{"formula": "the reaction CH3NH2* → CH2NH2* + H* on Si-terminated C49-TiSi2(021) (axes a < c < b)", "xc": "harmonic transition-state theory on r²SCAN+rVV10//rev-vdW-DF2", "remark": "the same calculation in rev-vdW-DF2 missed its lab check on barriers", "log10 of the forward rate constant in s⁻¹ at 200 °C": 0.5, "log10 of the forward rate constant in s⁻¹ at 300 °C": 2.4, "log10 of the forward rate constant in s⁻¹ at 400 °C": 3.8, "log10 of the reverse rate constant in s⁻¹ at 300 °C, per site at unit coverages": -2.0, "log10 of the reactive sticking coefficient at 300 °C": -4.9}
{"formula": "H transfer from adsorbed SiH2N(C(CH3)(NCH(CH3)2))(CH(CH3)2) to the Ni/Si-terminated NiSi(111) surface (forming SiHN(C(CH3)(NCH(CH3)2))(CH(CH3)2)* and H*)", "xc": "harmonic transition-state theory on optB88-vdW//rev-vdW-DF2", "remark": "the same calculation in rev-vdW-DF2 missed its lab check on barriers; the surface itself rearranges", "log10 of the forward rate constant in s⁻¹ at 200 °C": 9.4, "log10 of the forward rate constant in s⁻¹ at 300 °C": 9.9, "log10 of the forward rate constant in s⁻¹ at 400 °C": 10.3, "log10 of the reverse rate constant in s⁻¹ at 300 °C, per site at unit coverages": 6.4}
{"formula": "the reaction CCHCHCC* → CHCHC* + C2* on Mo(321)", "xc": "harmonic transition-state theory on r²SCAN+rVV10//rev-vdW-DF2", "remark": "the same calculation in rev-vdW-DF2 missed its lab check on barriers", "log10 of the forward rate constant in s⁻¹ at 200 °C": 1.0, "log10 of the forward rate constant in s⁻¹ at 300 °C": 3.1, "log10 of the forward rate constant in s⁻¹ at 400 °C": 4.6, "log10 of the reverse rate constant in s⁻¹ at 300 °C, per site at unit coverages": -0.3}
{"formula": "loss of one H atom from adsorbed Hf(CH3)2 to the Hf/N-terminated HfN(100) surface, leaving Hf(CH2)(CH3)* and H*", "xc": "harmonic transition-state theory on r²SCAN+rVV10//rev-vdW-DF2", "remark": "the same calculation in rev-vdW-DF2 missed its lab check on barriers; the program warned about an electronic state; the barrier may be too low, as DFT didn't follow the whole path", "log10 of the forward rate constant in s⁻¹ at 200 °C": 6.5, "log10 of the forward rate constant in s⁻¹ at 300 °C": 7.6, "log10 of the forward rate constant in s⁻¹ at 400 °C": 8.4, "log10 of the reverse rate constant in s⁻¹ at 300 °C, per site at unit coverages": 5.0}
{"formula": "reaction Ru(EtCp)2* + H* → Ru(EtCp)* + EtCpH* on Ru/Si-terminated CsCl-type RuSi(110)", "case": "EtCpH: 1-ethylcyclopentadiene", "xc": "harmonic transition-state theory on rev-vdW-DF2", "remark": "this method missed its lab check on barriers; the path may rise further; only an estimate, as no saddle converged", "log₁₀(k_1/s⁻¹), forward step, per site with θ = 1 for each adsorbed reactant, T = 200 °C": 7.2, "log₁₀(k_1/s⁻¹), forward step, per site with θ = 1 for each adsorbed reactant, T = 300 °C": 8.0, "log₁₀(k_1/s⁻¹), forward step, per site with θ = 1 for each adsorbed reactant, T = 400 °C": 8.7, "log10 of the reverse rate constant in s⁻¹ at 300 °C, per site at unit coverages": 0.5}
{"formula": "reaction Cu(P(CH3)3)(Cp)* → Cu(P(CH3)3)* + (Cp)* on Al-terminated θ-CuAl2(001)", "xc": "harmonic transition-state theory on rev-vdW-DF2", "remark": "this method missed its lab check on barriers; the saddle has no imaginary mode on a rigid slab", "log10 of the forward rate constant in s⁻¹ at 200 °C": 12.1, "log10 of the forward rate constant in s⁻¹ at 300 °C": 12.2, "log10 of the forward rate constant in s⁻¹ at 400 °C": 12.2, "log10 of the reverse rate constant in s⁻¹ at 300 °C, per site at unit coverages": 4.2, "log10 of the reactive sticking coefficient at 300 °C": 0.0}
{"formula": "elementary step *SiCl3OCH(CH2N(CH3)2)(CH3) → *SiCl2OCH(CH2N(CH3)2)(CH3) + *Cl over NiSi2(111) (Si-terminated)", "xc": "harmonic transition-state theory on RPBE//rev-vdW-DF2", "remark": "the reactant is unbound in this method, so this means little", "log10 of the forward rate constant in s⁻¹ at 200 °C": 0.2, "log10 of the forward rate constant in s⁻¹ at 300 °C": 2.3, "log10 of the forward rate constant in s⁻¹ at 400 °C": 3.8}
{"formula": "the reaction CH3CHCH2* → CH2CHCH2* + H* on Al/Ni-terminated NiAl(110)", "xc": "harmonic transition-state theory on RPBE//rev-vdW-DF2", "remark": "the reactant is unbound in this method, so this means little", "log10 of the forward rate constant in s⁻¹ at 200 °C": 2.5, "log10 of the forward rate constant in s⁻¹ at 300 °C": 4.4, "log10 of the forward rate constant in s⁻¹ at 400 °C": 5.7}
{"formula": "Al(N(CH3)2)3Cl* → Al(N(CH3)2)2Cl* + N(CH3)2* on the Al/Co-terminated CoAl(110) surface", "xc": "harmonic transition-state theory on rev-vdW-DF2", "remark": "this method missed its lab check on barriers; the program warned about an electronic state", "log10 of the forward rate constant in s⁻¹ at 200 °C": 8.4, "log10 of the forward rate constant in s⁻¹ at 300 °C": 9.1, "log10 of the forward rate constant in s⁻¹ at 400 °C": 9.5, "log10 of the reverse rate constant in s⁻¹ at 300 °C, per site at unit coverages": 2.1}
{"formula": "the reaction SiI2N(C(CH3)(NCH3))(CH3)* → SiIN(C(CH3)(NCH3))(CH3)* + I* on Co/Si-terminated CoSi(100)", "xc": "harmonic transition-state theory on optB88-vdW//rev-vdW-DF2", "remark": "the same calculation in rev-vdW-DF2 missed its lab check on barriers; the saddle has no imaginary mode on a rigid slab", "log10 of the forward rate constant in s⁻¹ at 200 °C": 13.0, "log10 of the forward rate constant in s⁻¹ at 300 °C": 13.1, "log10 of the forward rate constant in s⁻¹ at 400 °C": 13.1}
{"formula": "the reaction CH3CHCH* → CH3CCH* + H* on Si-terminated TaSi2(10-12)", "xc": "harmonic transition-state theory on RPBE//rev-vdW-DF2", "log10 of the forward rate constant in s⁻¹ at 200 °C": 4.5, "log10 of the forward rate constant in s⁻¹ at 300 °C": 5.9, "log10 of the forward rate constant in s⁻¹ at 400 °C": 6.8, "log10 of the reverse rate constant in s⁻¹ at 300 °C, per site at unit coverages": 6.3}
{"formula": "the reaction SiCl3CH2CHCH2* → CH2CHCH2* + SiCl3* on Si-terminated MnP-type RhSi(011) (axes b < a < c)", "xc": "harmonic transition-state theory on r²SCAN+rVV10//rev-vdW-DF2", "remark": "the same calculation in rev-vdW-DF2 missed its lab check on barriers", "log10 of the forward rate constant in s⁻¹ at 200 °C": -2.2, "log10 of the forward rate constant in s⁻¹ at 300 °C": 0.6, "log10 of the forward rate constant in s⁻¹ at 400 °C": 2.7, "log10 of the reverse rate constant in s⁻¹ at 300 °C, per site at unit coverages": -7.6, "log10 of the reactive sticking coefficient at 300 °C": -8.0}
{"formula": "SiH2Cl2* → SiHCl2* + H* on the Si-terminated CoSi2(111) surface", "xc": "harmonic transition-state theory on RPBE//rev-vdW-DF2", "remark": "the saddle is mainly another motion than the bond's breaking; the reactant is unbound in this method, so this means little", "log10 of the forward rate constant in s⁻¹ at 200 °C": 8.7, "log10 of the forward rate constant in s⁻¹ at 300 °C": 9.3, "log10 of the forward rate constant in s⁻¹ at 400 °C": 9.7}
{"formula": "fragmentation of adsorbed SiBrN(CH3)2 into N(CH3)2 and SiBr adspecies on Si-terminated NbSi2(10-12)", "xc": "harmonic transition-state theory on RPBE//rev-vdW-DF2", "log10 of the forward rate constant in s⁻¹ at 200 °C": 10.1, "log10 of the forward rate constant in s⁻¹ at 300 °C": 10.7, "log10 of the forward rate constant in s⁻¹ at 400 °C": 11.1, "log10 of the reverse rate constant in s⁻¹ at 300 °C, per site at unit coverages": 7.1}
{"formula": "reaction chd* → cyclo[CH2CHCHCHCHCH]* + H* on Ru(0001) precovered with 1.9 (EtCp) per nm²", "case": "1.59 nm² cell, chd: 1,3-cyclohexadiene", "xc": "harmonic transition-state theory on RPBE//rev-vdW-DF2", "remark": "may be too fast, as any rise to the separated fragments isn't counted", "log10 of the forward rate constant in s⁻¹ at 200 °C": 7.7, "log10 of the forward rate constant in s⁻¹ at 300 °C": 8.6, "log10 of the forward rate constant in s⁻¹ at 400 °C": 9.2}
{"formula": "decomposition step of surface-bound cyclic CH(O)CHCHCHCHCH to cyclic CCHCH(O)CHCHCH plus adsorbed H on Ir(211)", "xc": "harmonic transition-state theory on optB88-vdW//rev-vdW-DF2", "remark": "the same calculation in rev-vdW-DF2 missed its lab check on barriers", "log10 of the forward rate constant in s⁻¹ at 200 °C": 5.2, "log10 of the forward rate constant in s⁻¹ at 300 °C": 6.6, "log10 of the forward rate constant in s⁻¹ at 400 °C": 7.6, "log10 of the reverse rate constant in s⁻¹ at 300 °C, per site at unit coverages": 8.1}